| Formula | Symmetry | Case | Method | Result | observed |
|---|---|---|---|---|---|
| Co<sub>2</sub>SbVO<sub>6</sub> | Cmcm | - | PBE+U | lattice parameter a 8.011 Å; lattice parameter b 12.66 Å; unit-cell parameter c 5.426 Å | - |
| Mg2Zn3O5 | R3m | - | PBEsol | lattice parameter a 3.227 Å; unit-cell parameter c 39.37 Å; density 4.557 g/cm^3; mean nearest-neighbour distance 1.971 Å; shortest O–X distance (X in the first shell) 1.964 Å; maximum first-shell bond length around oxygen 1.981 Å | - |
| CoNiGeSi | Pmn21 | +2.4% uniaxial strain along [010] | LDA | lattice parameter a 3.125 Å; lattice parameter b 5.334 Å; unit-cell parameter c 5.753 Å; density 7.562 g/cm^3; mean nearest-neighbour distance 2.270 Å; shortest Ge–X distance (X in the first shell) 2.312 Å | - |
| hexagonal nickel selenide | P6<sub>3</sub>/mmc | - | r²SCAN | lattice parameter a 3.652 Å; unit-cell parameter c 5.262 Å; density 7.522 g/cm^3; mean nearest-neighbour distance 2.485 Å | a = 3.65, c = 5.34 Å (sederholmite, nickeline type), density = 7.2 g/cm³ (hexagonal, 298 K) |